DFT results

1. Si: silicon with 1 B and 1 Sb added, and 4 Si removed, structure 692322: PBEsol energy relative to the starting structure -1.26 eV